Pt4SSe4Te3 (P3m1) (+0.75% biaxial strain in the (0001) plane) was studied in PBE (remark: doubtful: the average over energy may be far from the value at the Fermi level itself, and can even change the other way), where its D(E) averaged from about 0.4 eV below to about 0.4 eV above E<sub>F</sub> equals 0.313 states/eV per atom.
Ti<sub>7</sub>C<sub>3</sub>N<sub>4</sub> (R3m) ((11-20) biaxial strain, ε = -1.5%) was studied in PBEsol, where its D(E) averaged from about 0.4 eV below to about 0.4 eV above E<sub>F</sub> equals 0.305 states/eV per atom, its energy relative to the unstrained structure equals 8.288 meV atom⁻¹ and its mean in-plane stress (negative in compression) equals -9.619 GPa.